DFT results

With r2SCAN with half a core hole, we obtain for an O atom (of a hydroxyl; neighbours In at 2.05 Å (which has 6 O), In at 2.12 Å (6 O); H at 0.978 Å; 0.98 Å from the defect) at interstitial H (charge +1; as a hydroxyl; nearest metals Ga at 2.3 Å, In at 2.5 Å, Zn at 2.5 Å, In at 2.8 Å and In at 3.4 Å) in amorphous InGaZnO4 (remark: such values missed their lab check; a learned potential made the glass; includes a lasting rearrangement of the glass) an E_onset(with defect) − E_onset(without defect) for the same atom's O K-edge absorption of 1.56 eV and a ΔE_centroid (O K-edge XAS, relative to the same atom without the defect) of 1.43 eV.
With r2SCAN, we obtain for Pd at the (10-11)[1-210] symmetric tilt grain boundary of hcp Ru (replacing Ru at the most open boundary site, coverage of one solute atom per 0.66 nm²) (remark: this method missed its lab check) a segregation energy from substitutional solution in bulk ruthenium (negative when the solute is bound) of -0.14 eV.